Computed values

compound & symmetry & case & functional & remark & valence band maximum below the vacuum level [eV] & measured \\
\hline
orthorhombic B & Pnnm, no. 58 & (001) surface plane, B-terminated, with B and 3 B beneath, from the bulk band edges & r2SCAN meta-GGA & - & 4.93 & - \\
tetragonal EuBi2O4Br & P4/mmm, no. 123 & (001) surface plane, terminated by half a plane of Br, with Bi beneath, from the bulk band edges & r2SCAN meta-GGA & - & 6.84 & - \\
tetragonal Hf2Pt2InSb & I-42d, no. 122 & (112) surface plane, terminated by 2 Hf, with 2 Pt beneath, from the bulk band edges & HSE06 hybrid DFT & - & 3.83 & - \\
monoclinic Ag2Al2Te3Se & C2, no. 5 & (20-1) surface plane, Ag-terminated, with Se beneath, from the bulk band edges & r2SCAN+rVV10 & - & 5.44 & - \\
BaP10 & Cmc21 & (010) surface, ending in BaP over 2 P, from the bulk band edges & r2SCAN meta-GGA & - & 4.29 & - \\
monoclinic Ag3In(PO4)2 & C2/m, no. 12 & (112) surface plane, O-terminated, with O, O and O beneath, from the bulk band edges & HSE06 hybrid DFT & - & 6.88 & - \\
MnAlCrO4 spinel & Imma, no. 74 & (001) surface plane, terminated by half a plane of Mn, with 2 O and 2 Al beneath, from the bulk band edges & HSE06 hybrid DFT & - & 5.89 & - \\
tetragonal CdZnTe2 & P-4m2, no. 115 & (100) surface plane, CdTe-terminated, with ZnTe beneath, from the bulk band edges & r2SCAN+rVV10 & - & 5.35 & - \\
triclinic CuP10 & P-1, no. 2 & (011) surface plane, P-terminated, with 3 P beneath, from the bulk band edges & HSE06 hybrid DFT & - & 5.49 & - \\
double perovskite Ca2CoWO6 & - & (10-1) surface plane, O-terminated, with O beneath, from the bulk band edges & HSE06 hybrid DFT & - & 6.87 & - \\
HgCd7Te8 & F-43m & (110) surface, ending in half a plane of Cd4Te4 over HgCd3Te4, from the bulk band edges & HSE06 hybrid DFT & - & 5.84 & - \\
rhombohedral CaZn3(CO3)4 & R32, no. 155 & (11-23) surface plane, O-terminated, with 2 O and C beneath, from the bulk band edges & HSE06 hybrid DFT & - & 7.68 & - \\
Cs2DyCl5 & Pnma & (001) surface, ending in Cs over Cl and 2 Cl, from the bulk band edges & r2SCAN+rVV10 & 4f levels left out & 6.59 & - \\
monoclinic CuGeO3 & P21/c, no. 14 & (100) surface plane, terminated by half a plane of O, with half a plane of Ge, half a plane of O and O beneath, from the bulk band edges & r2SCAN meta-GGA & - & 6.72 & - \\
tetragonal YBi(AsO4)2 & I-4m2, no. 119 & (101) surface plane, Bi-terminated, with 2 O beneath, from the bulk band edges & HSE06 hybrid DFT & - & 6.51 & - \\
monoclinic K3Zr(SO4)F5·H2O & P21/c, no. 14 & (021) surface plane, K-terminated, with H beneath, from the bulk band edges & r2SCAN meta-GGA & - & 6.91 & - \\
Ca2V2O7 & C2/m & (001) surface, ending in half a plane of Ca over 2 O, from the bulk band edges & HSE06 hybrid DFT & - & 8.71 & - \\
tetragonal Cu2InAlS4 & I-4, no. 82 & (101) surface plane, Cu-terminated, with S beneath, from the bulk band edges & HSE06 hybrid DFT & - & 6.09 & - \\
tetragonal ZnIn2Se4 & I-4, no. 82 & (100) surface plane, Se-terminated, with Se and ZnIn2 beneath, from the bulk band edges & r2SCAN+rVV10 & - & 6.61 & - \\
triclinic Ge7Si25 & P1, no. 1 & (-212) surface plane, Ge5Si11-terminated, with Ge2Si14 beneath, from the bulk band edges & r2SCAN meta-GGA & - & 5.11 & - \\
monoclinic Tl2PbGeS4 & P21/c, no. 14 & (010) surface plane, Tl-terminated, with S, 2 S (out of GeS2), Ge (out of GeS2), TlPb, S, S, TlPb, Tl, S, GeS2 and GeS2 beneath, from the bulk band edges & HSE06 hybrid DFT & - & 5.94 & - \\
monoclinic CsSbO2 & C2/c, no. 15 & (11-1) surface plane, O-terminated, with Sb beneath, from the bulk band edges & HSE06 hybrid DFT & - & 5.29 & - \\
monoclinic Cu(NH3)2Br & C2/c, no. 15 & (001) surface plane, H-terminated, with half a plane of Cu and NH beneath, from the bulk band edges & HSE06 hybrid DFT & - & 4.47 & - \\
kutnahorite (CaMn(CO3)2) & - & (10-14) surface plane, O-terminated, with O and CaMnC2O2 beneath, from the bulk band edges & HSE06 hybrid DFT & - & 6.65 & - \\
graţianite (Bi2MnS4) & - & (001) surface plane, S-terminated, with Bi beneath, from the bulk band edges & r2SCAN meta-GGA & - & 4.82 & - \\
InGaSb2 & I-42d & (001) surface, ending in half a plane of Sb over InGa, from the bulk band edges & HSE06 hybrid DFT & - & 4.79 & - \\
MoSeS & P-6m2 & (0001) surface, ending in Se over Mo, from the bulk band edges & r2SCAN+rVV10 & - & 5.31 & - \\
monoclinic C9H4FeN2O4 & P21/c, no. 14 & (10-2) surface plane, OH-terminated, with H beneath, from the bulk band edges & HSE06 hybrid DFT & - & 5.51 & - \\
Ba2CdB6O12 & R-3 & (0001) surface, ending in Ba over 3 O, from the bulk band edges & r2SCAN meta-GGA & - & 5.54 & - \\
monoclinic Pr(SO4)Cl & P21/c, no. 14 & (010) surface plane, terminated by O (out of SO2), with Cl, SO (out of SO2), O, O, Pr, Pr, O, O and SO2 beneath, from the bulk band edges & HSE06 hybrid DFT & 4f levels left out & 9.52 & - \\
monoclinic Ag2PbO2 & C2/c, no. 15 & (11-1) surface plane, terminated by half a plane of Ag, with PbO beneath, from the bulk band edges & HSE06 hybrid DFT & - & 5.22 & - \\
6H-SiC & P63mc & (11-20) surface, ending in SiC over SiC, from the bulk band edges & r2SCAN meta-GGA & - & 6.12 & SiC (phase not stated): ionisation energy = 6.46 eV (p-type; sum of electron affinity and band gap) \\